Simulation summary

With MS2, we obtain for Ag2MgSiSSe3 in Cm a me* of 0.18 m_e.
Calculations on Ga5CuSc3 in P-62m with PET-OMat-S (machine-learned potential) yield a C44 of 71.70 GPa, a polycrystalline Poisson's ratio ν (Hill average) of 0.252, a longitudinal acoustic velocity (polycrystalline average) of 5.135 km s⁻¹, a polycrystalline transverse sound velocity of 2.958 km s⁻¹ and an elastic-constant Debye temperature TD of 377.1 K.
With AM05, we obtain for WMn2 in C2/m a magnetization M of 0.77 Bohr magnetons per atom.
With HSE06, we obtain for Sn2K2PSb in P3m1 (in the Rb2Sn2PSb lattice) a calculated electronic band gap of 0.42 eV.
Calculations on GeS2 in I-42d (+1.2% isotropic strain within the (110) plane) with HSE06 (remark: without LO-TO splitting) yield a highest Γ-point phonon frequency of 408 cm^-1.
Calculations on Ra2NaO6Br in Fm-3m (-1.5% biaxial (001) strain at constant perpendicular cell length) with HSE06 yield a calculated electronic band gap of 2.93 eV.
Calculations on Mg3Ir2 in P-3m1 with HSE06 yield a ΔHf of -0.16 eV atom⁻¹.
Calculations on Sn2AuCuSb2 in P-4m2 with LDA (VWN) (remark: doubtful: it includes the strain energy of another functional's geometry) yield an AuSnSb–CuSnSb mixing energy (F-43m endmembers as reference) of 10.95 meV per atom.
Calculations on RuCu in Amm2 with r2SCAN+rVV10 yield a density of states within about 0.2 eV of the Fermi energy of 0.902 states/eV per atom.
With HSEsol, we obtain for Zn4AgInY6 in I4/mmm an atomic volume of 23.1 A^3/atom.
Calculations on In3Ni2Sr in P6/mmm with WC yield a density of states within about 0.2 eV of the Fermi energy of 0.677 states/eV per atom.
Calculations on OsCs2O2Br4 in C2/m with SevenNet-l3i5+D3(BJ) (machine-learned potential) yield a ΔHf of -1.29 eV atom⁻¹.